[PBEsol] ordered Hf₀.₅Zr₀.₂₅Ti₀.₂₅Si (space group Pm), Y-on-Hf substitution (site 2 of 2), (001) biaxial strain ε_∥ = +4.5% (ordered-cell indexing), 25% Y: unit-cell edge length a = 5.407 Å, unit-cell parameter b = 3.895 Å, unit cell dimension c = 6.666 Å, doped-site bond distance d_avg, averaged over the 7 nearest neighbours = 2.810 Å, volume change per atom = 1.990 %
[PET-OMat-S (machine-learned potential)] Ge₆Ni₅Pd₃Si₂ (space group Pm): bulk modulus B_0 = 132 GPa
[PBE] NbMoCN (space group P3m1): formation energy from the elements = -0.45 eV atom⁻¹
[PBEsol] LaRhIn5 (space group P4/mmm), Pb substituting for In (12-fold site), 1 in 20: density of electronic states g(E) within roughly 0.4 eV on either side of the Fermi level = 0.426 states/eV per atom
[HSE03] ReSTe (space group F4̄3m): calculated minimum direct band gap = 0.975 eV
[PET-OMat-S (machine-learned potential)] ordered Sn₀.₅Si₀.₃₇₅Ge₀.₁₂₅ (space group Cm): bulk modulus B_0 = 50 GPa
[PBEsol] ZnSiBi2 (space group I-42d): formation energy from the elements = 0.25 eV atom⁻¹
[PBE] ordered PtSe₀.₂₅S₁.₇₅, Cl-on-S substitution (site 1 of 3) in a sheet, substitution level 1/21 (remark: doubtful): work function = 4.96 eV
[LDA] orthorhombic GeNi, (100)-oriented surface, film thickness 10.5 Å: density of electronic states g(E) within roughly 0.2 eV on either side of the Fermi level = 0.435 states/eV per atom
[r²SCAN+rVV10] CuAl2-type BFe₂, (101)-oriented surface, film thickness 4.8 Å (remark: doubtful: it includes the strain energy of another functional's geometry): γ_surf = 2.93 J m-2
[PBEsol] HfIN, neutral N monovacancy in a sheet, -2% in-plane biaxial strain, 24-atom supercell (remark: doubtful): M_tot per cell = 0.100 Bohr magnetons, largest atomic spin magnetic moment = 0.011 Bohr magnetons
[PBEsol] ordered Hf₀.₅Zr₀.₅O₂ (space group Pmmn), (010)-oriented surface, film thickness 5.4 Å: calculated minimum direct band gap = 2.568 eV
[PBE] ordered Ga₀.₅Al₀.₅P₀.₇₅As₀.₂₅ (space group Cm): formation energy from the elements = -0.50 eV atom⁻¹
[PBE] rock-salt LuS (space group Fm3̄m), (110)-oriented surface, film thickness 7.5 Å: calculated VBM–CBM gap = 0.00 eV
[PBE] half-Heusler ScNiSb (space group F-43m): calculated minimum direct band gap = 1.232 eV
[PBE] ordered Al₀.₆₂₅In₀.₃₇₅P₀.₇₅As₀.₂₅ (space group C2): formation energy from the elements = -0.45 eV atom⁻¹
[PBE] Al3PAs2 (space group Imm2), neutral As vacancy, 30-atom cell: mean outward displacement of first-shell atoms from the defect site = -0.230 Å, maximum host-atom displacement = 0.500 Å
[PBEsol] PbSSeSn (space group R3m) (remark: doubtful: the k-points may have missed a band edge, or a crossing of bands): calculated electronic gap between occupied and empty levels = 0.074 eV
[PBEsol] Al₃InN₆Sc₂ (space group Amm2), neutral N monovacancy (site 2 of 6), 24-atom cell, μ_i = μ_i(pure element) (remark: doubtful: it includes the strain energy of another functional's geometry): E_form = 3.01 eV
[optB86b-vdW] FeSTe (space group Pmn2₁), (100)-oriented surface, film thickness 5.4 Å (remark: doubtful: it includes the strain energy of another functional's geometry): γ_surf = 1.31 J m-2
[PBE] ordered Mg₀.₅Cd₀.₅SnO₃ (space group R3), neutral Sn monovacancy (site 2 of 2), 40 atoms/cell: M_tot per cell = 4 Bohr magnetons, largest atomic spin magnetic moment = 0.494 Bohr magnetons
[SevenNet-l3i5 (machine-learned potential)] ordered Cd₀.₅Hg₀.₅Se₀.₂₅Te₀.₇₅ (space group R3m), In-on-Hg substitution (next to 4 Te), substitution level 1/8: energy of substitution = -0.43 eV
[r²SCAN] AuLa (space group Cmcm), (010)-oriented surface, film thickness 22.7 Å (remark: doubtful: it includes the strain energy of another functional's geometry): γ_surf = 0.76 J m-2
[PBE] S₄VW (space group P6̄m2), neutral vanadium-on-W antisite, 24 atoms/cell: density of electronic states g(E) within roughly 0.4 eV on either side of the Fermi level = 0.375 states/eV per atom, spin polarization around the Fermi energy = -19.75 %, M_tot per cell = 3.424 Bohr magnetons, largest atomic spin magnetic moment = 1.008 Bohr magnetons